DFT results

r2SCAN meta-GGA predicts that Ba2NiAuN in No. 123 has a field gradient Vzz (Au) of -8.37 ×10²¹ V/m², a field gradient's asymmetry (Au) of 0.00, a quadrupole coupling size (Au) of 111 MHz and a highest NQR line (Au) of 55.4 MHz.

r2SCAN meta-GGA gives Sr2LaF7 in No. 156 a hole Frohlich coupling of 21.1.